DFT results

Q: What does mBJ give for BeMnO2 (space group I-42d) (remark: not the ground state)?
A: The magnetization M is 1.2 Bohr magnetons per atom.

Q: What does PET-MAD-S 1.6 (machine-learned potential) give for NaVN2 (space group Fd-3m)?
A: The G_Hill is 15.08 GPa, the isotropic Young's modulus in the Voigt–Reuss–Hill (VRH) scheme is 43.26 GPa, the second-order elastic constant C11 is 115.4 GPa, the second-order elastic constant C12 is 107.7 GPa, the second-order elastic constant C44 is 33.94 GPa and the Poisson's ratio νH in the Hill approximation is 0.435.